Simulation summary

rev-vdW-DF2 predicts that the acetylacetonate species Rh(C2H4)(acac) adsorbed on the (111) face of rhodium (acac: acetylacetonate) has a length of the longest C-O bond within the adsorbed species of 1.33 Å.

DFT-HSE06 gives substitutional Bi (BiSi) in diamond cubic elemental silicon (space group Fd-3m, no. 227) (net spin 0 μB at charge +1 and 1 μB at charge 0) (remark: depends on the cell's size) a transition level ε(1+/0) measured from the VBM of 1.11 eV and a transition level ε(1+/0) measured down from the CBM of 0.03 eV. Measurements on Si (Fd-3m) find a defect level below the conduction band of 0.069 eV (for Bi, donor, ground state) and a defect level below the conduction band of 70.6 meV, or 0.0706 eV (for Bi, donor, ground state A1).

transition-state theory on ωB97M-V//r2SCAN+rVV10 gives trimethylaluminium adsorbed on OH-terminated amorphous SiO2 (4.1 OH nm⁻²) (1.45 nm² cell, gas at 10 Pa) (remark: not checked against measurements; one patch of a glass that a learned potential made; the slab has a lower form) a log10 of the equilibrium site occupancy (fraction of sites) by the intact molecule at 250 °C, neglecting reactions of -4.2.

LAK on r2SCAN geometries gives an O atom (bonded to 1 In and 3 Zn; 3.82 Å from the defect) at interstitial H (charge +1; as a hydroxyl; nearest metals Zn at 2.3 Å, Zn at 2.5 Å, Zn at 2.5 Å, In at 2.6 Å and Ga at 2.7 Å) in amorphous phase of In-Ga-Zn-O with 1:1:4 cation stoichiometry (remark: such values missed their lab check; a learned potential made the glass) a NQCC C_Q for ¹⁷O of 2.48 MHz.

HSE06 on r2SCAN geometries predicts that an O atom (bonded to 3 In and 1 Zn; 2.80 Å from the defect) at an O vacancy (charge 0; the missing O was bonded to 3 In and 1 Zn; nearest metals In at 1.7 Å, In at 1.9 Å, Zn at 2.2 Å, In at 2.7 Å and In at 3.5 Å) in amorphous phase of In-Ga-Zn-O with 5:1:3 cation stoichiometry (remark: such values missed their lab check; a learned potential made the glass; the sign means little, as η is near 1) has a NQCC C_Q for ¹⁷O of 1.58 MHz.

r2SCAN+rVV10 gives anatase TiO2 with 1 In for Ti and 1 V for Ti in 8 formula units (lowest arrangement found, stress-free, space group Cmm2) (remark: not checked against measurements) an average distance from Ti to its bonded neighbors of 1.939 Å, a shortest Ti bond length of 1.816 Å, an effective CN of Ti atoms of 5.8, a largest titanium shift from the ideal position of 0.15 Å, an average distance from In to its bonded neighbors of 2.144 Å and a shortest In bond length of 2.077 Å.

DFT-r2SCAN gives an In atom (bonded to 4 O and 1 H; to 5 O without the defect; 1.95 Å from the defect) at an O vacancy holding one H (charge +1; as H on metal; the missing O was bonded to 3 In and 1 Zn; nearest metals Zn at 1.8 Å, In at 2.2 Å, In at 2.4 Å, In at 2.6 Å and In at 3.2 Å) in amorphous In-Ga-Zn oxide (In:Ga:Zn = 2:1:2) (remark: such values missed their lab check, which had only other elements; a learned potential made the glass) a nuclear quadrupole interaction constant C_Q(¹¹⁵In) of 269 MHz and an electric-field-gradient (EFG) asymmetry η of 0.59.

r2SCAN+rVV10 with HSE06 band edges predicts that Al on W's site in 2H-WSe2 (space group P63/mmc) (in the growth that favours it most, with chemical potentials relative to the elements of -2.48 eV for Al and -1.83 eV for W) (remark: not checked against measurements) has an E_f(q = +1, E_F = E_VBM) of 3.21 eV, an E_f(q = 0, E_F = E_VBM) of 3.04 eV, an E_f(q = -1, E_F = E_VBM) of 3.60 eV, an E_f(q = -2, E_F = E_VBM) of 4.63 eV, an E_f(q = -3, E_F = E_VBM) of 6.11 eV and a formation energy for E_F in the middle of the band gap of 2.84 eV.

r2SCAN on r2SCAN+rVV10 geometries predicts that a free-standing (001) film of 6 cation layers cut from polar orthorhombic (Pca21) ZrO2 (polar axis c, with 1 × (O replaced by 2 Cl) on each face per 27 Å² cell, faces named by its polarization as cut) (remark: not checked against measurements; the film left that phase as it relaxed, and what it became depends on the search) has an area-normalized excess energy ΔE/2A (average of both faces, relative to the crystal and free HCl and H2O at 0 K) of 1.013 J m⁻², a ΔE vs. bulk m-phase (P21/c) and free HCl and H2O at 0 K of 331.3 meV per cation and a vacuum level of the positively polarized surface relative to the negatively polarized surface of -0.01 eV.

ωB97M-V//ωB97X-D3(BJ) gives gaseous Rh(thd)(CO)⁺ (cation of: carbonyl(2,2,6,6-tetramethyl-3,5-heptanedionato)rhodium) a spin multiplicity of the lowest electronic state of 2.

PBEsol ΔSCF on r2SCAN geometries predicts that substitutional Tc (TcGe) in germanium-I (at the measured lattice, charge -1, atom: Ge with 1 Tc at 2.38 Å and 3 Ge at 2.46 Å, 2.4 Å from the defect) (remark: such values missed their lab check; one k-point can split like atoms by about 0.3 eV) has a Ge 2p core-level binding energy shift from the defect-free crystal of -0.71 eV.

PBE0-D3(BJ)//ωB97X-D3(BJ) gives the gas-phase ion-pair formation e⁻ + PHF2 → PF2⁺ + H⁻ + e⁻ (remark: not checked against measurements) a thermochemical onset at 0 K of 11.44 eV.

r2SCAN+rVV10//rev-vdW-DF2 gives Ta(NH)Br3* → Ta(HBr)NBr2* on the N-terminated ε-TaN(10-11) surface (remark: this method puts whole depositions too far uphill) a reaction energy with each species adsorbed separately of 1.75 eV.

PBE0-D3(BJ) predicts that the gas-phase reaction MoBr4 + NH3 → MoBr3(NH2) + HBr has a magnitude of the imaginary frequency at the transition state of 500 cm⁻¹, a breaking N-H bond length in the transition state of 1.661 Å, a breaking Mo-Br bond length in the transition state of 2.899 Å, a d_TS(Br-H), forming bond of 1.513 Å and a d_TS(Mo-N), forming bond of 1.979 Å.

PBEsol (partly with r2SCAN force constants) + T-matrix and Boltzmann transport gives Ga replacing B (GaB) in c-boron nitride (neutral, 1e20 defects/cm³) (remark: the same calculation in r2SCAN missed its lab check) a mean defect-induced phonon scattering rate at 3 THz of 0.80 ns⁻¹, a mean defect-induced phonon scattering rate at 4 THz of 3.7 ns⁻¹, a mean defect-induced phonon scattering rate at 6 THz of 100 ns⁻¹, a mean defect-induced phonon scattering rate at 8 THz of 420 ns⁻¹, a mean defect-induced phonon scattering rate at 12 THz of 73 ns⁻¹ and a mean defect-induced phonon scattering rate at 16 THz of 89 ns⁻¹.

r2SCAN+rVV10 predicts that (Ca, Hf)-codoped w-AlN with Ca on 8.33% and Hf on 8.33% of cation sites ((0001) film at +3% biaxial strain, one quasi-random Al40Ca4Hf4N48 cell) has a mean net Bader charge of Al of 2.49 e, a mean net Bader charge of Ca of 1.45 e, a mean net Bader charge of Hf of 2.35 e and a mean net Bader charge of N of -2.39 e.

r2SCAN+rVV10 with PBEsol's Born charges and ε∞ predicts that rutile TiO2 with 2 Ti replaced by B and 1 oxygen vacancy in a supercell of 8 formula units (lowest arrangement found, stress-free, space group P1, the ideal rutile cell's axes a ≤ b, single domain at 0 K and fixed strain) (remark: this method missed its lab check; the rutile cell is probably only metastable; the cell is polar, so this may be a frozen ferroelectric's response; undoped rutile TiO2 comes out much too soft) has a dielectric constant along c between fields of ±1 MV/cm of 40.8, a P_ind (1 MV/cm, c axis, stiffer polarity) of 3.47 μC/cm2, a volumetric energy density stored at a c-axis bias of 1 MV/cm of the stiffer polarity of 1.71 J/cm³, a dielectric polarization induced by a c-axis bias of 1 MV/cm of the softer polarity of 3.58 μC/cm2 and an ESD at 1 MV/cm (along c, softer polarity) of 1.79 J/cm³.

r2SCAN+rVV10 predicts that wurtzite-type AlN with scandium substituted on 16.7% of the cation sites ((0001) film at +3% biaxial strain, one quasi-random Al40Sc8N48 cell) (remark: not checked against measurements) has an ε_⊥^S (static, E ⊥ c) of 9.13 and a κ_33 (static, fixed strain) of 12.54.

DD-RSH-CAM gives vanadium (V, which isn't a vacancy) on In's site in bixbyite In2O3 (space group Ia-3) (on the 24d site with 6 O neighbours at a mean 2.19 Å) (remark: a further charge may be stable; this method missed its lab check) a highest stable charge state of 2 e and a q_min (lowest stable charge state) of 0.00 e.

optB88-vdW//rev-vdW-DF2 gives Hdmap adsorbed on Ni/Si-terminated NiSi(010) (axes b < a < c) (Hdmap: 1-dimethylamino-2-propanol) (remark: the same calculation in rev-vdW-DF2 missed its lab check) an adsorption energy ΔE_ads (exothermic negative) of -1.41 eV and a ΔE_f [CH4(g)/H2O(g)/NH3(g)/H2(g) reference] of 3.07 eV.

ωB97X-D3(BJ) predicts that gaseous Sb(vinyl)Cl2⁻ (doublet, anion of: dichloro(vinyl)antimony) has a lowest Hirshfeld atomic spin density among the Cl atoms of 0.04 and a maximum Hirshfeld atomic spin population for Cl of 0.05.

r2SCAN ΔSCF on HSE06 geometries gives a C atom (bonded to 1 O at 1.47 Å and 3 Si at 1.88 to 1.93 Å; 0.6 Å into the 4H-SiC from the interface) in a stack of SiO2 on (11-20) 4H-SiC (remark: atoms' shifts narrowly missed their lab check; one small model of the interface) a C 1s XPS peak shift toward higher binding energy from the average position inside the 4H-SiC of 1.66 eV.

rev-vdW-DF2//PBE0-D3(BJ) predicts that the gas-phase reaction Al(N(CH3)2)(CH3)2 → Al(CH3)2 + N(CH3)2 (remark: not checked against measurements) has a Δ_rH(298 K) of 374.8 kJ mol⁻¹.

DD-PBE0 gives oxygen vacancy in amorphous indium–gallium oxide (In:Ga atomic ratio 1:5) (180-atom sample no. 2, Fermi level at the conduction band minimum, against ½O2) (remark: a learned potential made the glass; not checked against measurements) a lowest defect formation energy over all sites, charge state +2 of 4.08 eV and a lowest defect formation energy over all sites, charge state 0 of 2.90 eV.

harmonic transition-state theory on RPBE//rev-vdW-DF2 gives formation of cyclo[C(CHCH3)CCHCHCH]* and H* from cyclo[C(CH2CH3)CCHCHCH]* on the Ru(10-15) facet a log10 of the forward rate constant in s⁻¹ at 200 °C of 8.4, a log10 of the forward rate constant in s⁻¹ at 300 °C of 9.2, a log10 of the forward rate constant in s⁻¹ at 400 °C of 9.8 and a log10 of the reverse rate coefficient in s⁻¹ per surface site at 300 °C, for unit coverages of the reacting species of 6.4.

DFT-r2SCAN predicts that an added Sb atom in a-SiO2 (Fermi level at mid-gap) (remark: not checked against measurements; a learned potential made the glass) has a lowest-energy charge state of 0.00 e.

ωB97X-D3(BJ) predicts that gaseous CH2FCH2F⁺ (doublet, cation of: 1,2-difluoroethane) has a Hirshfeld partial charge on each fluorine atom of 0.06 e, a charge on each CH2 unit by Hirshfeld partitioning of 0.44 e, a Hirshfeld spin on each F of 0.14 and a sum of Hirshfeld atomic spin populations within each CH2 group of 0.36.

HSE06 (partly with r2SCAN force constants) + T-matrix and Boltzmann transport predicts that Si replacing In (SiIn) in cubic indium monoarsenide (space group F-43m, no. 216) (charge +1, no free-carrier scattering, 1e20 defects/cm³) (remark: the same calculation in r2SCAN missed its lab check on dopants that give free carriers; the defect's scattering is probably a little low) has a mean defect-induced phonon scattering rate at 0.5 THz of 0.055 ns⁻¹, a mean defect-induced phonon scattering rate at 1 THz of 1.4 ns⁻¹, a mean defect-induced phonon scattering rate at 1.5 THz of 15 ns⁻¹ and a mean defect-induced phonon scattering rate at 2 THz of 55 ns⁻¹.

ωB97X-D3(BJ) predicts that the gas-phase insertion Pt(MeCp)(CH3)3 + SiCl2 → Pt(SiCl2CH3)(MeCp)(CH3)2 has a Pt–C interatomic distance for the bond that reacts in the first reactant of 2.05 Å, a Mayer bond order (MBO) of the reactive Pt–C bond in the first reactant of 0.95 and an atomic charge of Pt in the first reactant from Hirshfeld population analysis of 0.49 e.

optB88-vdW//rev-vdW-DF2 predicts that Al(CH3)2Cl* + TaI5* → Al(CH3)2ClI* + TaI4* on Al3Ta(110) (Al termination) (remark: the same calculation in rev-vdW-DF2 missed its lab check; close to its periodic image, so may depend on the cell's size; further bonds break past the saddle) has an E_act vs. separately adsorbed reactants of 0.83 eV.

HISS predicts that a complex of a missing O atom and F replacing O (VO–FO) in baddeleyite-type hafnium(IV) oxide (on the O site with 4 Hf neighbours at a mean 2.20 Å and the O site with 3 Hf neighbours at a mean 2.08 Å, net spin 0 μB at charge -1 and 1 μB at charge -2) (remark: a lower electronic state was found; the host also self-traps holes; such values missed their lab check) has a spectral width of the emission at T = 0 K (h⁺ capture, initial q = -2) of 0.47 eV.

HSE06+D3(BJ)//r2SCAN+rVV10 predicts that the H monomer on monolayer MoS2 (remark: not checked against measurements) has a ΔE_ads from the free atom (negative = exothermic) of -0.755 eV.